Simulation summary

compound, case, method, remark, "effective coordination number (ECN) in cation layer 1 from the surface, top and bottom averaged", "effective coordination number (ECN) in cation layer 2 from the surface, top and bottom averaged", "effective coordination number (ECN) in cation layer 3 from the surface, top and bottom averaged", "effective coordination number (ECN) in cation layer 4 from the surface, top and bottom averaged"
a free-standing (101) film of 8 cation layers cut from tetragonal (P42/nmc) ZrO2, "indexed on a 3.6 × 3.6 × 5.2 Å cell, bare", r2SCAN+rVV10, not checked against measurements, 6.0, 6.9, 6.8, 6.7
a free-standing (010) film of 7 cation layers cut from monoclinic (P21/c) HfO2, bare, r2SCAN+rVV10, not checked against measurements, 5.3, 6.5, 6.6, 6.8